Calculated properties

crystal & symmetry & case & method & largest spin moment on one atom [μB] \\
\hline
C$_{2}$H$_{8}$MnN$_{2}$O$_{4}$Te$_{2}$ & P2$_{1}$/c, monoclinic & at 8 GPa & HSE06 & 4.546 \\